Calculated properties

We ran DFT-HSE06 on a N–N defect pair (N(O)–N(O)) in corundum (Al2O3) (charge +1, spin 1/2, about C1 symmetry, nucleus: O with 4 Al at 1.85 to 2.00 Å, 2.68 Å from the atom with the most spin) and found that its net p spin on the atom (in its PAW sphere) is 0.019 electrons.

We ran DFT-HSE06 on Hf-site Fe (Fe(Hf)) in ordered Hf0.5Zr0.5O2 (Pc) (polar orthorhombic phase, Hf and Zr in alternate (001) planes, charge -1, spin 5/2, about C1 symmetry, nucleus: O with 1 Fe at 1.97 Å, 1 Hf at 2.14 Å and 1 Zr at 2.14 Å, 1.97 Å from the atom with the most spin) and found that its net p spin on the atom (in its PAW sphere) is 0.113 electrons.

We ran DFT-HSE06 on a vacancy–Al defect pair (V(O)–Al(Sn)) in cassiterite (SnO2) (charge +2, spin 1/2, about Cs symmetry, nucleus: O with 1 Al at 1.91 Å and 2 Sn at 2.12 to 2.13 Å, 2.63 Å from the atom with the most spin, mean of 2 alike) and found that its net p spin on the atom (in its PAW sphere) is 0.046 electrons.

We ran DFT-HSE06 on the O vacancy (V(O)) in hexagonal La2O3 (P-3m1) (charge -2, spin 1, on the O site with 4 La at a mean 2.39 Å, about C3v symmetry, nucleus: O with 6 La at 2.64 to 2.84 Å, 5.19 Å from the atom with the most spin, mean of 3 alike) and found that its net p spin on the atom (in its PAW sphere) is -0.005 electrons.

We ran DFT-HSE06 on F on O's site next to a vacancy of O in α-quartz SiO2 (P3221) (charge 0, spin 1/2, about C1 symmetry, nucleus: O with 2 Si at 1.61 Å, 3.47 Å from the atom with the most spin) and found that its net p spin on the atom (in its PAW sphere) is 0.012 electrons.

We ran DFT-HSE06 on Ti-site Al (Al(Ti)) in anatase (TiO2) (charge 0, spin 1/2, about Cs symmetry, nucleus: O with 1 Al at 1.94 Å and 2 Ti at 2.07 to 2.28 Å, with the most spin) (remark: a lower, rearranged state exists) and found that its net p spin on the atom (in its PAW sphere) is 0.700 electrons.

When Hf-site Ru (Ru(Hf)) in m-HfO2 (charge +1, spin 3/2, about C1 symmetry, nucleus: O with 1 Ru at 1.93 Å and 2 Hf at 2.11 Å, 1.93 Å from the atom with the most spin) is calculated with DFT-HSE06, the net p spin on the atom (in its PAW sphere) is 0.064 electrons.

We ran DFT-HSE06 on an O–C defect pair (O(N)–C(Si)) in beta-Si3N4 (charge -2, spin 1/2, on the N site with 3 Si at a mean 1.74 Å, about C1 symmetry, nucleus: N with 1 C at 1.46 Å and 2 Si at 1.74 Å, 1.46 Å from the atom with the most spin) and found that its net p spin on the atom (in its PAW sphere) is 0.030 electrons.

We ran DFT-HSE06 on a H–vacancy defect pair (H(i)–V(Mg)) in B1 MgO (charge +1, spin 1, about Cs symmetry, nucleus: O with 5 Mg at 2.05 to 2.09 Å, 3.03 Å from the atom with the most spin, mean of 2 alike) (remark: HSE06, which gave the structure, may spread the hole too far) and found that its net p spin on the atom (in its PAW sphere) is 0.102 electrons.

We ran DFT-HSE06 on N on O's site next to a vacancy of O in β-Ga2O3 (C2/m) (charge +2, spin 1/2, on the O site with 4 Ga at a mean 2.01 Å and the O site with 3 Ga at a mean 1.87 Å, about C1 symmetry, nucleus: O with 3 Ga at 1.84 to 1.96 Å, 2.96 Å from the atom with the most spin) and found that its net p spin on the atom (in its PAW sphere) is 0.019 electrons.

We ran DFT-HSE06 on a N–Ga defect pair (N(O)–Ga(Zn)) in InGaZnO4 (P2/m) (Ga and Zn ordered in rows, charge +1, spin 1/2, on the O site with 2 Ga and 2 Zn at a mean 2.03 Å, about Cs symmetry, nucleus: O with 2 Ga at 1.91 Å and 1 Zn at 2.02 Å, 2.88 Å from the atom with the most spin) and found that its net p spin on the atom (in its PAW sphere) is 0.017 electrons.

We ran DFT-HSE06 on a H–H defect pair (H(i)–H(i)) in HfSiO4 (I41/amd) (charge -1, spin 1/2, about C2 symmetry, nucleus: O with 1 Si at 1.70 Å and 2 Hf at 2.10 to 2.22 Å, 2.57 Å from the atom with the most spin, mean of 2 alike) (remark: this charge is never the stable one) and found that its net p spin on the atom (in its PAW sphere) is 0.013 electrons.

We ran DFT-HSE06 on a vacancy–Ga defect pair (V(Zn)–Ga(Zn)) in wurtzite ZnO (charge 0, spin 1/2, about C1 symmetry, nucleus: O with 4 Zn at 1.96 to 1.99 Å, 3.01 Å from the atom with the most spin, the higher in isotropic coupling's size of 2 such) and found that its net p spin on the atom (in its PAW sphere) is 0.029 electrons.

We ran DFT-HSE06 on O on N's site next to a vacancy of Si in Si2N2O (Cmc21) (charge -2, spin 1/2, about C1 symmetry, nucleus: N with 2 Si at 1.63 to 1.64 Å, 2.93 Å from the atom with the most spin) and found that its net p spin on the atom (in its PAW sphere) is 0.039 electrons.

We ran DFT-HSE06 on a vacancy of O next to a vacancy of O in alpha-quartz GeO2 (P3121) (charge -1, spin 1/2, about C2 symmetry, nucleus: O with 2 Ge at 1.72 to 1.80 Å, 3.78 Å from the atom with the most spin, mean of 2 alike) and found that its net p spin on the atom (in its PAW sphere) is 0.031 electrons.

We ran DFT-HSE06 on C on N's site in wurtzite AlN (P63mc) (charge +1, spin 1, about C1 symmetry, nucleus: N with 4 Al at 1.85 to 1.92 Å, 3.14 Å from the atom with the most spin, mean of 2 alike) and found that its net p spin on the atom (in its PAW sphere) is 0.038 electrons.